First-principles data

With rev-vdW-DF2, we obtain for N on Te's site beside N on Te's site in the same plane in free-standing monolayer 2H-MoTe2 (remark: not checked against measurements) a binding energy E_b for neutral defects (energy released on pairing) of 0.24 eV.